Calculated properties

Formula	Symmetry	Case	Theory	Remark	Result
RuAl (ruthenium monoaluminide)	Pm-3m, #221	N_i-O_i defect pair, structure type: CsCl, supercell size: 108 sites	RPBE on rescaled r2SCAN geometries	not checked against measurements; the interaction reaches far, so further shells and periodic images may matter	E_b of the most stable configuration found (E_b > 0 for attraction) -0.088 eV
one strontium atom on an unsupported 1H-MoSe2 monolayer with two neighbouring columns of selenium removed	-	-	rev-vdW-DF2 on r2SCAN+rVV10 geometries	the same calculation in r2SCAN+rVV10 missed its lab check	E_ads at the most favorable site, referenced to the isolated atom, positive for binding 3.48 eV; E_TS − E_free atom for penetration through the sheet -2.60 eV; energy change from an adatom on the pristine sheet to the most stable site -2.48 eV; transition-state energy for passing through the sheet, relative to an adatom on the pristine sheet -1.60 eV